When a slab cut parallel to the (111) plane of Mg2Sn (magnesium stannide) (≈12 Å thick, Mg → Hg substitution at the outermost Mg sites) is calculated with PW91, the workfunction is 4.17 eV.
When a two-dimensional crystal of Hf1 Pt3 S3 Se5 is calculated with GGA-PBEsol, the unit cell dimension a is 3.642 Å, the b is 12.26 Å, the mean nearest-neighbour distance is 2.448 Å, the thickness excluding van der Waals radii is 3.088 Å and the average nearest-neighbor distance around Se (CN = 3) is 2.535 Å.